DFT results

* K2NiF4-type La2NiO4: PBE (remark: doubtful: it includes the strain energy of another functional's geometry) formation enthalpy -2.61 eV per atom
* Rb2LiRhF6 (space group P-3m1): PBEsol formation enthalpy -2.38 eV per atom
* ScGa2Al2N5 (space group R3m): PBE formation enthalpy -1.05 eV per atom
* PbAl2HfO6 (space group P4/mmm): PBEsol formation enthalpy -2.62 eV per atom
* tetragonal LuTaSe4 (space group P-4m2): SevenNet-0 (machine-learned potential) formation enthalpy -0.98 eV per atom
* trigonal LaYSc2O6 (space group P-3m1): LAK (remark: doubtful: it includes the strain energy of another functional's geometry) formation enthalpy -3.84 eV per atom
* L12-ordered Fe3Au: MACE-MPA-0 (machine-learned potential) formation enthalpy 0.14 eV per atom
* trigonal ordered W0.5Mo0.5N (space group P3m1): MACE-MPA-0 (machine-learned potential) formation enthalpy -0.19 eV per atom
* rhombohedral In5Ga2NAs6 (space group R3m): PET-OMAD-S (machine-learned potential) formation enthalpy -0.10 eV per atom
* YInH6O6 (space group P-6): PBEsol formation enthalpy -1.62 eV per atom
* Ta2IrCo5 (space group Amm2): PBE (remark: doubtful: it includes the strain energy of another functional's geometry) formation enthalpy -0.28 eV per atom
* CaMgCrO4 (space group Fmm2): PBEsol (remark: not the ground state) formation enthalpy -2.38 eV per atom
* orthorhombic Li2AgP (space group Cmcm): MACE-MPA-0 (machine-learned potential) formation enthalpy -0.44 eV per atom
* orthorhombic ordered HgTe0.5S0.5 (space group Ima2): optB88-vdW (remark: doubtful: it includes the strain energy of another functional's geometry) formation enthalpy 0.11 eV per atom
* cubic Gd3SnC (space group Pm-3m): PBE formation enthalpy -0.64 eV per atom
* tetragonal CTiO4 (space group I4_1/amd): rSCAN (remark: doubtful: it includes the strain energy of another functional's geometry) formation enthalpy -2.18 eV per atom
* rhombohedral Eu2Mn15Ga2C3 (space group R-3m): PBE+U formation enthalpy 0.02 eV per atom
* hexagonal Gd3TiSb5 (space group P6_3/mcm): PBE+U formation enthalpy -0.85 eV per atom
* hexagonal Zr3Si3N8 (space group P-6): PET-MAD-S 1.6+D3(BJ) (machine-learned potential) formation enthalpy -1.33 eV per atom
* tetragonal Bi2TiAlO6 (space group P4/mmm): optB88-vdW (remark: doubtful: it includes the strain energy of another functional's geometry) formation enthalpy -2.27 eV per atom
* rhombohedral ScBiFe2O6 (space group R3): PBE formation enthalpy -1.78 eV per atom
* tetragonal Pt2Si: PBE formation enthalpy -0.69 eV per atom [expt.: formation enthalpy = -213 kJ/mol (298 K)]
* MgInCH (space group P4/mmm): PBEsol formation enthalpy 0.52 eV per atom
* rhombohedral Ni2Cu5 (space group R-3m): PBEsol (remark: doubtful: it includes the strain energy of another functional's geometry) formation enthalpy 0.02 eV per atom